{"formula": "orthorhombic nickel monosilicide (NiSi)", "sg": "Pmmn", "case": "+3.6% strain along [010], no Poisson relaxation", "xc": "PW91", "N(E) within ~0.2 eV of EF [states/eV per atom]": 0.299, "⟨vF⟩ [10⁵ m/s]": 5.595}
{"formula": "trigonal GaBPAs", "sg": "P3m1", "case": "-2.4% equibiaxial strain in (0001)", "xc": "r²SCAN+D4", "N(E) within ~0.2 eV of EF [states/eV per atom]": 0.081, "strain energy Es [meV per atom]": 14.49, "mean in-plane stress σ∥ (positive = tensile) [GPa]": -5.913}
{"formula": "cubic Na2PbCuBr6", "sg": "Fm-3m", "xc": "r2SCAN meta-GGA", "remark": "doubtful", "N(E) within ~0.2 eV of EF [states/eV per atom]": 0.188}
{"formula": "PbCdS2", "sg": "Cm", "xc": "rev-vdW-DF2", "N(E) within ~0.2 eV of EF [states/eV per atom]": 0.071}
{"formula": "trigonal hafnium(IV) telluride (HfTe2)", "sg": "P-3m1", "case": "+2% equibiaxial strain in (0001)", "xc": "DFT-LDA", "N(E) within ~0.2 eV of EF [states/eV per atom]": 0.281, "⟨vF⟩ [10⁵ m/s]": 4.557}
{"formula": "rock-salt titanium(III) nitride", "xc": "DFT (PBEsol)", "N(E) within ~0.2 eV of EF [states/eV per atom]": 0.417, "⟨vF⟩ [10⁵ m/s]": 7.160}
{"formula": "monoclinic BaSr3Pb4", "sg": "Cm", "case": "+1% equibiaxial strain in (001)", "xc": "DFT-LDA", "N(E) within ~0.2 eV of EF [states/eV per atom]": 0.459}
{"formula": "Nb2InC MAX phase", "sg": "P63/mmc", "xc": "r2SCAN meta-GGA", "N(E) within ~0.2 eV of EF [states/eV per atom]": 0.434}